First-principles data

Crystal, Space group, Functional, Result
Rb3Pa2H2O5, I4/mmm, r²SCAN, average Bader volume per Rb atom 26.9 Å³; average Bader volume per Pa atom 17.4 Å³; average Bader volume per O atom 16.0 Å³; average Bader volume per H atom 17.2 Å³
Pb2ZrTiO6, P4mm, r²SCAN, bulk/shear modulus ratio 2.30; longitudinal wave speed c_L 4.67 km/s; transverse acoustic velocity 2.45 km/s; average sound speed v_avg 2.74 km/s; Debye temp. 340 K; κ_min 0.93 W m-1 K-1
ZnPt2Se3, P-3m1, HSE, calculated band gap 0.00 eV
Sc5Se4, I4/m, r²SCAN, principal component of the electric field gradient at the selenium site 1.86 ×10²¹ V/m²; Se-site field-gradient asymmetry parameter 0.68
Li2HgMnCl6, R3, HSE, calculated band gap 3.24 eV
CoNi, C2/m, r²SCAN, V/N 10.6 Å³/atom
KSrInAs2, C2/m, r²SCAN+rVV10, first-neighbor distance r(In–As) 2.65 Å; first-neighbor distance r(Sr–As) 3.05 Å; first-neighbor distance r(K–As) 3.27 Å
KPb2SbCl8, P2/m, r²SCAN+rVV10, number of electrons in occupied 3p states per K atom 6.0; occupied K 3p band centre relative to the VBM -12.23 eV; number of electrons in occupied 6s states per Pb atom 2.0; occupied Pb 6s band centre relative to the VBM -6.63 eV; number of electrons in occupied 6p states per Pb atom 1.2; number of electrons in occupied 5s states per Sb atom 1.9
Rb3UPu2Te6, C2/m, r²SCAN+rVV10, on-site magnetic moment m_U 2.73 μ_B; on-site magnetic moment m_Pu 5.03 μ_B
Mg3MoN4, Pmn2_1, GW (G0W0 from r²SCAN), calculated smallest direct gap 4.79 eV; quasiparticle renormalization factor Z at the VBM 0.75; quasiparticle weight at the conduction band minimum 0.78; calculated band-gap energy (incl. SOC) 4.71 eV; calculated lowest direct bandgap including spin-orbit interaction 4.78 eV
BaSn2Ge2, I4/mmm, r²SCAN, average Bader volume per Ba atom 29.7 Å³; average Bader volume per Sn atom 29.7 Å³; average Bader volume per Ge atom 27.0 Å³
Mg6NiPt5, Cmmm, r²SCAN, formation energy -0.78 eV atom⁻¹
Nb3Rh2In3, P-62m, r²SCAN, principal component of the electric field gradient at the niobium site 12.3 ×10²¹ V/m²; Nb-site field-gradient asymmetry parameter 0.44; unsigned quadrupole coupling constant (QCC) of Nb 95.3 MHz; highest pure quadrupole resonance frequency of niobium 15.6 MHz; principal component of the electric field gradient at the rhodium site 0.98 ×10²¹ V/m²; Rh-site field-gradient asymmetry parameter 0.00
Mg2AgAu, P4/mmm, r²SCAN, Ag 4d partial density of states at the Fermi level per eV per Ag atom 0.027; Au 5d partial density of states at the Fermi level per eV per Au atom 0.043
InPSe3S, P1, r²SCAN+rVV10, C45 -0.8 GPa; C46 0.1 GPa; C56 1.6 GPa
C6H8N10O10, P-1, r²SCAN+rVV10, E(VB) − E(VB−1) 0.20 eV